Computed values

Task: estimate the PBE result for Sc3AlN4 (Cmmm) (-1% uniaxial strain along [001]).
Answer: computed direct band gap 0.306 eV

Task: estimate the PBEsol result for YScTaNbO8 (P2) (-2.4% uniaxial strain along [001]).
Answer: computed direct band gap 3.869 eV

Task: estimate the GW (G0W0 from PBE) result for BaSrF4 (P4/mmm) (+2% biaxial strain in the (100) plane).
Answer: computed direct band gap 9.510 eV

Task: estimate the r²SCAN+D3(BJ) result for AlB7N8 (Cm) (at 1 GPa).
Answer: computed direct band gap 2.582 eV

Q: What does HSE06@PBE give for InAl3O6 (R3) (+2.4% biaxial strain in the (0001) plane, other dimensions held)?
A: The computed direct band gap is 5.050 eV.

Q: What does GW (G0W0 from PBE) give for 3C-SiC (F-43m) (+1% biaxial strain in the (001) plane)?
A: The computed direct band gap is 5.543 eV.
Measurements on unstrained SiC (3C, F-43m) find a smallest direct gap of 6.0 eV (298 K).

Task: estimate the PBE0@PBE result for ZnPtF6 (R-3m).
Answer: computed direct band gap 5.672 eV

Q: What does optB88-vdW give for α-SnO (P4/nmm) (+2.4% biaxial strain in the (001) plane)?
A: The computed direct band gap is 1.890 eV.
Experimentally, unstrained SnO (P4/nmm) has a smallest direct gap of 2.27 eV.

Task: estimate the HSE06 result for Ca2SnGeF8 (P4mm).
Answer: computed direct band gap 4.798 eV

Q: What does HSE06@PBE give for defect chalcopyrite HgGa2S4?
A: The computed direct band gap is 2.681 eV.
In experiments on it, the smallest direct gap is 2.84 eV (thiogallate, 300 K, optical).

Task: estimate the HSE06@PBE result for GeCN2O (P2_1) (+0.75% shear strain between [100] and [010]).
Answer: computed direct band gap 5.759 eV

Q: What does GW (G0W0 from PBE) give for KI (Fm-3m) (at 8 GPa)?
A: The computed direct band gap is 6.677 eV.
As measured, KI (rocksalt, Fm-3m) at ambient pressure has a band gap of 6.0 eV.

Task: estimate the r²SCAN+rVV10 result for AlB5P6 (P-6m2).
Answer: computed direct band gap 0.809 eV

Q: What does GW (G0W0 from PBE) give for Ga4TeSe3 (P3m1)?
A: The computed direct band gap is 1.155 eV.

Q: What does LDA give for As2Te2Se (R3m)?
A: The computed direct band gap is 0.156 eV.

Task: estimate the PBEsol result for RbLaTa2O7 (P4/mmm) (+1% biaxial strain in the (110) plane).
Answer: computed direct band gap 2.323 eV

Task: estimate the PBE result for ScGaN2 (R-3m).
Answer: computed direct band gap 2.629 eV

Q: What does HSE06+D3(BJ) give for a sheet of As2Se3 (+2.4% uniaxial strain along a shortest lattice vector)?
A: The computed direct band gap is 1.248 eV.

Q: What does PBEsol give for Ge (Cmcm) (remark: doubtful: the gap is so narrow that the bands may be crossed or inverted)?
A: The computed direct band gap is 0.172 eV.

Q: What does GW (G0W0 from PBE) give for cubic perovskite LaAlO3 (at 3 GPa)?
A: The computed direct band gap is 5.005 eV.
Experimentally, LaAlO3 (perovskite, R-3c) at ambient pressure has a band gap of 5.6 eV.

Q: What does HSE06 give for chalcopyrite CuAlTe2 (+2.4% uniaxial strain along [110])?
A: The computed direct band gap is 1.872 eV.
As measured, unstrained CuAlTe2 (chalcopyrite, I-42d) has a band gap of 2.06 eV (300 K).

Task: estimate the HSEsol result for Ti3SiO8 (C2/m) (-2% biaxial strain in the (001) plane).
Answer: computed direct band gap 3.147 eV

Q: What does HSE06@PBE give for BiAlO3 (P63/mmc) (on the lattice of YAlO3)?
A: The computed direct band gap is 2.750 eV.

Q: What does PBE give for Rb3Bi (Fm-3m) (at 2 GPa)?
A: The computed direct band gap is 0.520 eV.